| crystal | space group | functional | result |
|---|---|---|---|
| orthorhombic La₂SeS₂ | #71 | r²SCAN+rVV10 | ΔHf -2.4 eV/atom |
| triclinic C₁₃H₁₇Cl₂N₅O₂Pt | #2 | r²SCAN+rVV10 | E_coh (SOC) 4.65 eV/atom |
| tetragonal AuPd₁₂Hf₃ | #123 | r²SCAN | average atomic basin volume of hafnium from Bader analysis 12.3 Å3; average atomic basin volume of palladium from Bader analysis 16.4 Å3; average atomic basin volume of gold from Bader analysis 18.1 Å3 |
| hilgardite-type Pb₂B₅O₉I | - | r²SCAN | O 2p PDOS per atom integrated over occupied states 4.9; O 2p-band center vs. VBM (occupied states) -3.76 eV; I 5p PDOS per atom integrated over occupied states 5.2; I 5p-band center vs. VBM (occupied states) -1.39 eV |
| cubic SnIn₃Pd₄ | #229 | r²SCAN | Pd 4d projected DOS at the Fermi level (states/eV per Pd atom) 0.17; In 5s projected DOS at the Fermi level (states/eV per In atom) 0.081; In 5p projected DOS at the Fermi level (states/eV per In atom) 0.24; Sn 5s projected DOS at the Fermi level (states/eV per Sn atom) 0.075; Sn 5p projected DOS at the Fermi level (states/eV per Sn atom) 0.31 |
| orthorhombic Al₂ZnIr₂NiHf₃ | #38 | r²SCAN | Hf 5d PDOS per atom integrated over occupied states 3.1; centre of gravity of the occupied Hf 5d states with respect to the Fermi energy -2.83 eV; Ni 3d PDOS per atom integrated over occupied states 8.9; centre of gravity of the occupied Ni 3d states with respect to the Fermi energy -2.09 eV; Ir 5d PDOS per atom integrated over occupied states 8.0; centre of gravity of the occupied Ir 5d states with respect to the Fermi energy -3.34 eV |
| Sr2Cu2FeAlO7 | Ima2 | r²SCAN+U | average volume per atom 12 Å^3/atom |
| FeGaO3 | P1 | r²SCAN+U shifted to the HSE06 gap | direct absorption onset at α = 1 μm⁻¹ 3.81 eV; computed offset of the absorption onset above the band gap 0.24 eV; direct absorption onset at α = 10 μm⁻¹ 4.00 eV; direct optical absorption coefficient α at λ = 589 nm 0.00 per μm; η_max of an ideal 0.5 μm thick solar cell (direct transitions only) 0.4 % |